Computed values

[r2SCAN+rVV10] a single O adatom on bare TiN(100) (remark: the program warned about an electronic state): distance to the nearest Ti atom (at its lowest site) = 1.63 Å, height above the clean surface's outermost atom (at its lowest site) = 2.10 Å, Bader charge (at its lowest site) = -0.95 e, magnitude of its Hirshfeld spin moment (at its lowest site) = 0.00 μB
[r2SCAN+rVV10] lone Ir adatom on an Ti-doped Ir(111) surface (1/4 of top-layer sites substituted) (remark: the added element's arrangement is assumed): distance to the nearest Ti atom (at its lowest site) = 2.34 Å, height above the clean surface's outermost atom (at its lowest site) = 1.75 Å, Bader charge (at its lowest site) = -0.38 e, magnitude of its Hirshfeld spin moment (at its lowest site) = 0.35 μB
[GGA-PBEsol] isolated O adatom on Ti(0001) (remark: the program warned about an electronic state): distance to the nearest Ti atom (at the easiest hop's saddle) = 1.88 Å, height above the clean surface's outermost atom (at the easiest hop's saddle) = 1.04 Å, magnitude of its Hirshfeld spin moment (at the easiest hop's saddle) = 0.00 μB